formula & symmetry & experiment & functional & result \\
\hline
PrNiBi$_2$ & P4/nmm & - & DFT (r2SCAN) & crystal density 9.98 g cm⁻³; energy relative to competing phases 34 meV/atom; electronic DOS g(E$_F$) 0.59 per eV per atom \\
AgMg2AlTe4 & I-42m & - & DFT (r2SCAN) & crystal density 4.45 g cm⁻³; energy relative to competing phases 5 meV/atom; crystal binding energy relative to isolated atoms 3.11 eV atom⁻¹ \\
V$_5$Ge$_3$B & P6$_3$/mcm & - & DFT (r2SCAN) & crystal density 7.01 g cm⁻³; energy relative to competing phases 9 meV/atom; crystal binding energy relative to isolated atoms 5.08 eV atom⁻¹; electronic DOS g(E$_F$) 0.46 per eV per atom \\
La3Zn2Sn2 & Immm & - & r2SCAN+rVV10 & crystal density 6.60 g cm⁻³; energy relative to competing phases 8 meV/atom; crystal binding energy relative to isolated atoms 4.02 eV atom⁻¹; electronic DOS g(E$_F$) 0.56 per eV per atom \\
V2AlC MAX phase & P63/mmc & density = 4.81 g/cm³ (polycrystal) & DFT (r2SCAN) & crystal density 4.95 g cm⁻³; energy relative to competing phases -37 meV/atom; crystal binding energy relative to isolated atoms 5.73 eV atom⁻¹; electronic DOS g(E$_F$) 0.59 per eV per atom \\
TaPd$_{12}$Sn$_3$ & P4/mmm & - & DFT (r2SCAN) & crystal density 11.89 g cm⁻³; energy relative to competing phases 0 meV/atom; crystal binding energy relative to isolated atoms 4.67 eV atom⁻¹; electronic DOS g(E$_F$) 0.16 per eV per atom \\
TaZn$_7$Ge$_8$As$_{12}$P$_4$ & P1 & - & DFT (r2SCAN) & crystal density 5.25 g cm⁻³; energy relative to competing phases 112 meV/atom; crystal binding energy relative to isolated atoms 3.21 eV atom⁻¹; electronic DOS g(E$_F$) 0.10 per eV per atom \\
Cu$_2$ZnSiSe$_2$S$_2$ & Pc & - & DFT (r2SCAN) & crystal density 4.72 g cm⁻³; energy relative to competing phases 4 meV/atom; crystal binding energy relative to isolated atoms 3.69 eV atom⁻¹ \\